First-principles data

1. h-boron nitride (P6$_{3}$/mmc), Be$_{\mathrm{B}}$–Va$_{\mathrm{N}}$ center, expt. lattice, defect charge -1, total spin 1/2, symmetry ≈ C2v: HSE06 integrated spin density summed over all B sites 0.79 electrons, integrated spin density summed over all Be sites 0.09 electrons, integrated spin density summed over all N sites 0.12 electrons
2. hafnium(IV) silicate (I4$_{1}$/amd), B$_{\mathrm{Si}}$–P$_{\mathrm{Si}}$ center, defect charge -1, electron spin 1/2, point symmetry ~C1: DD-PBE0 on HSE06 geometries (remark: this charge is never the stable one) integrated spin density summed over all B sites 0.00 electrons, integrated spin density summed over all Hf sites 0.04 electrons, integrated spin density summed over all O sites 0.47 electrons, integrated spin density summed over all P sites 0.48 electrons, integrated spin density summed over all Si sites 0.01 electrons